With DFT (r2SCAN), we obtain for Nb₄ZrHfC₂N₄ (No. 12) a density of states within about 0.4 eV of the Fermi level of 0.348 states/eV per atom and an energy of mixing from ZrNb2CN2 and HfNb2CN2 in the Immm structure of -0.312 meV/atom.
Calculations on N substituting for O (site 1 of 3) in InAlO3 (R3m) (8.33% N) with HSE06@PBE yield a calculated widest gap near the Fermi level of 1.838 eV, a calculated gap between filled and empty levels of 0.712 eV, a net spin moment of the cell of 1 μB and a largest spin moment on one atom of 0.205 μB.
With DFT (PBEsol), we obtain for substitutional Fe (FeMo) in bcc molybdenum (x_Fe = 12.5%) a density of states within about 0.4 eV of the Fermi level of 0.770 states/eV per atom, a spin polarisation near the Fermi level of 8.66 %, a net spin moment of the cell of 2.15 μB and a largest spin moment on one atom of 2.303 μB.
Calculations on the (010) AlBa₂As surface (No. 38) (thickness t = 12.7 Å) with DFT (PBEsol) (remark: doubtful: it includes the strain energy of another functional's geometry) yield a surface energy of 0.69 J/m2.
With r²SCAN+rVV10, we obtain for the neutral Cr vacancy (VCr) in zinc chromite (No. 141) (28 atoms per supercell) a net spin moment of the cell of 2 μB and a largest spin moment on one atom of 2.406 μB.
With DFT (r2SCAN), we obtain for ordered Ge₀.₂₅Sn₀.₇₅O₂ (No. 71) a lattice constant a of 6.254 Å, a lattice constant b of 6.617 Å and a lattice constant c of 6.634 Å.
With DFT (PBEsol), we obtain for the (110) L21 AlCo₂Cr surface (thickness t = 6.0 Å) (remark: doubtful) a mean distance to the nearest neighbour of 2.379 Å, a distance between the film's outermost nuclei of 4.365 Å and a shortest distance between two atoms of 2.317 Å.
Calculations on ordered Sn₀.₅Ge₀.₂₅Si₀.₂₅ (No. 160) with DFT (PBEsol) (remark: doubtful: it includes the strain energy of another functional's geometry) yield a formation energy of 0.09 eV/atom.
Calculations on the (110) tetragonal tungsten silicide surface (No. 139) (thickness t = 13.6 Å) with DFT (PBEsol) yield a mean distance to the nearest neighbour of 2.542 Å, a distance between the film's outermost nuclei of 11.41 Å and a shortest distance between two atoms of 2.492 Å.
With DFT (PBEsol), we obtain for a Nb substitutional on Mo (NbMo) in molybdenum dinitride (No. 194) (1 out of 8) a lattice constant a of 2.903 Å, a lattice constant c of 7.733 Å, a mean distance from the doped site to its 6 nearest neighbours of 2.107 Å and a change in volume per atom of 0.994 %.
With DFT (PBEsol), we obtain for ordered Mg₀.₆Zn₀.₄O (No. 139) a lattice constant a of 2.999 Å, a lattice constant c of 21.15 Å, a density of 4.951 g/cm³, a mean distance to the nearest neighbour of 2.109 Å and a shortest distance between two atoms of 2.099 Å.
Calculations on Zn₄Cd₄S₆TeSe (No. 42) with DFT (PBE) yield a mean distance from Te to its 4 nearest neighbours of 2.700 Å.
In the lab, MgTiO3 (R-3) shows a band gap of 3.7 eV (298 K). With B3LYP, we obtain for MgTiO3 (P-1) a calculated widest gap near the Fermi level of 5.416 eV and a calculated gap between filled and empty levels of 5.416 eV.
Calculations on the (100) PtTiSi₂ surface (No. 31) (thickness t = 4.0 Å) with DFT (PBE) yield a mean distance to the nearest neighbour of 2.463 Å, a distance between the film's outermost nuclei of 2.292 Å and a shortest distance between two atoms of 2.425 Å.
Calculations on InAlSc₂Y₂N₆ (No. 5) with SevenNet-0 (machine-learned potential) yield a shear modulus (Hill average) of 80.26 GPa, a Young's modulus (Hill average) of 209.0 GPa, a highest zone-centre vibration of the computed cell of 630.7 cm⁻¹ and an energy of mixing from YScInN3 and YScAlN3 in the Imm2 structure of -0.246 meV/atom.
Calculations on the (112̄0) CuPt-ordered GaP₀.₅As₀.₅ surface (thickness t = 4.0 Å) with PBE+D3(BJ) yield an electron affinity of 3.64 eV.
Experimentally, Cs2O (R-3m) has an electron affinity of 0.6 eV (approximate). Calculations on the (112̄0) dicesium oxide surface (No. 166) (thickness t = 4.3 Å) with DFT (PBE) yield an electron affinity of 1.35 eV.
When PdMn (Pm-3m) is measured, a = 3.16 Å (β, CsCl type, approximate). Calculations on B2 PdMn (No. 221) with DFT (r2SCAN) yield a lattice constant a of 3.110 Å.
With PBE+D3(BJ), we obtain for NbHfSe₄ (No. 10) a lattice constant a of 6.049 Å, a lattice constant b of 3.552 Å, a lattice constant c of 6.180 Å, a density of 7.343 g/cm³, a mean distance to the nearest neighbour of 2.616 Å and a β of the conventional cell of 90.02 °.
With MS2, we obtain for a nanosheet of HgPbTe₂ (No. 156) (N = 3 layers) (remark: doubtful) an ionization potential of 4.97 eV.
Calculations on ordered HgS₀.₅Se₀.₅ (No. 156) with DFT (PBEsol) yield a formation energy of -0.18 eV/atom.
Calculations on ordered Al₀.₂₅Ga₀.₇₅P (No. 215) with GFN1-xTB (tight binding) yield a volume of 22.2 Å³/atom.
Calculations on SiMo4Ge7 (Pm) with DFT (PBEsol) yield a density of states within about 0.4 eV of the Fermi level of 0.140 states/eV per atom.
Calculations on CaSn3Ta4O14 (R-3m) with DFT (PBEsol) yield a calculated band gap of 1.24 eV.